At the BEEF-vdW on rev-vdW-DF2 geometries level, an ordered monolayer of the thiol C12H26S (R-SH → RS* + ½ H2, R = dodecyl) on bare tetragonal W2N(001), of the β-Mo2N type (5.46 molecules per nm², 1 per cell) (remark: this kind of calculation missed its lab check; such changes were mostly too negative) shows a change in work function on coating of -0.74 eV.
At the r²SCAN molecular dynamics level, the recoil ejection of ZrF from the surface of monoclinic ZrO2(-111), initially bare, with O replaced by 2 F at 10.5 per nm² (Zr at z_top − 4.33 Å (z_top = highest atom), ZrF kicked as one unit along the outward normal with its shared ligands, bonded to the surface via 3 Zr-O, 4 Zr-F and 1 F-Zr, A = 1.33 nm², T = 0 K, 19.78 eV recoil, single trajectory, fragment = kicked atoms + ligands that went with them − any that came off) (remark: may be off, as the trajectory didn't conserve energy well) shows a rise of the departing fragment (at 84.69 fs) of 3.54 Å, a rise of the departing fragment (at 101.42 fs) of 4.03 Å, a rise of the departing fragment (at 123.56 fs) of 4.50 Å, a rise of the departing fragment (at 160.08 fs) of 5.02 Å, a rise of the departing fragment (at 193.18 fs) of 5.50 Å and a rise of the departing fragment (at 231.7 fs) of 6.01 Å.
According to HSE06, Sc on Hf's site in free-standing monolayer 1T-HfS2 (remark: depends on the cell's size; not checked against measurements) has a formation energy when neutral (from hcp Sc and hcp Hf) of 1.04 eV.
At the GGA-PBEsol level, the band of the antisymmetric Hf-O stretch of O bonded to four Hf (mixed with the symmetric Hf-O stretch of OH bonded to two Hf; Hf-O stretch of O bonded to C and Hf; one mode per cell) at the reacting site after the step O-H* + Hf(OMe)4 → O-Hf(OMe)3* + MeOH on hydroxylated m-HfO2(-111) (2.3 terminal OH and 2.3 μ-OH per nm²) (1.3 nm² per periodic cell) (remark: not checked against measurements; the product may have lower forms; less sure, as it couples to atoms that were held) shows an infrared intensity (per cell, field normal to the surface) of 33 km/mol.
According to HSE06 on r²SCAN geometries, the 14 Ga atoms in amorphous In-Ga-Zn oxide (In:Ga:Zn = 3:1:1) (defect-free, quenched sample 8) (remark: such values missed their lab check; a learned potential made the glass) has a mean size of the quadrupole coupling C_Q of ⁷¹Ga (over all) of 16.0 MHz, a mean size of the quadrupole coupling C_Q of ⁷¹Ga (over the 8 bonded to 4 O) of 14.9 MHz and a mean size of the quadrupole coupling C_Q of ⁷¹Ga (over the 5 bonded to 5 O) of 17.4 MHz.
At the rev-vdW-DF2 on r²SCAN+rVV10 geometries level, the reaction C=C + HBr → C(Br)-CH of one molecule with one C=C bond in C96H54 model of a-C:H at 36 at% H (at one 1.34 Å bond picked as typical, with the attacked C bonded to 1 H and 2 C, and the double bond's other C to 3 C at angles of 113° and 127° to the bond) (remark: not checked against measurements; the glass is a bond-switching model) shows an energy of the molecule beside the bond before it reacts (relative to the free gas and the empty glass) of -0.02 eV.
At the GGA-PBEsol level, the band of the Ge-H stretch of GeH bonded to Ge and two Si (one mode per cell) at the reacting site after the step O-H* + Hf(NMe2)4 → O-Hf(NMe2)3* + HNMe2 on Si0.5Ge0.5(100), with OH on each dimer's Si and H on its Ge, on alternate sides of the row (1.2 nm² per periodic cell) (remark: not checked against measurements; one random arrangement of the alloy; the product may have lower forms; rough, from few k-points) shows an infrared intensity (per cell, summed over both in-plane directions) of 110 km/mol.
At the r²SCAN+rVV10 level, the band of the symmetric Si-C stretch of CH3 bonded to Si (mixed with the symmetric Si-O stretch of O bonded to two Si; motion of the slab's own bonds; one mode per cell) at the reacting site after the step O-H* + SiMe3(NC4H8) → O-SiMe2(NC4H8)* + CH4 on SiO2(101) (α-cristobalite, 4.9 single silanols/nm²) (1.6 nm² per periodic cell) (remark: not checked against measurements; the product may have lower forms; less sure, as it couples to atoms that were held) shows an infrared intensity (per cell, field normal to the surface) of 7.5 km/mol.
At the r²SCAN on HSE06 geometries level, an interstitial O atom paired with a Sc dopant on a Si site in 4H-silicon carbide (No. 186) (4H polytype, charge +1, spin 1, on the quasi-cubic site of Si, about C1 symmetry, nucleus: O with 1 C at 1.37 Å, 1 Si at 1.68 Å and 1 Sc at 2.03 Å, part of the defect, 1.37 Å from the atom with the most spin) (remark: the ground state is unsure; in a test radical the isotropic part was over 25% off the all-electron value) shows an isotropic ¹⁷O hyperfine coupling a of -11.8 MHz and an axial ¹⁷O hyperfine coupling b (A∥ = a + 2b) of -5.51 MHz.
According to PBEsol on r²SCAN+rVV10 geometries, a (101)-oriented TiO2/ZrO2 superlattice in the rutile structure (alternating blocks of 2 and 2 cation layers, unstressed cell, P21/c, crystallographic axes of ideal rutile) (remark: not checked against measurements) has a mean Born effective charge of O along a of -2.81 e, a mean Born effective charge of O along b of -2.95 e and a mean Born effective charge of O along c of -3.40 e.
According to optB88-vdW//rev-vdW-DF2, SiCl4 adsorbed on Ni/Si-terminated NiSi(111) precovered with 1.9 acac per nm² (1.54 nm² cell, acac: acetylacetonate) (remark: the same calculation in rev-vdW-DF2 missed its lab check on clean surfaces; the clean surface's cell may differ in width) has a change in adsorption energy from the clean surface (positive if weaker) of -0.17 eV.
At the harmonic transition-state theory on optB88-vdW//rev-vdW-DF2 level, the reaction W((CH3)3CN)2(N(CH3)2)2* → W((CH3)3CN)(N(CH3)2)2* + (CH3)3CN* on Si-terminated tetragonal WSi2(112) (remark: the same calculation in rev-vdW-DF2 missed its lab check on barriers) shows a log10 of the forward rate constant in s⁻¹ (200 °C) of -9.3, a log10 of the forward rate constant in s⁻¹ (300 °C) of -5.5, a log10 of the forward rate constant in s⁻¹ (400 °C) of -2.8, a log10 of the backward rate constant in s⁻¹ (300 °C, per site at unit coverages) of -14.5 and a log10 of the reaction probability per collision from the gas (300 °C) of -1.1.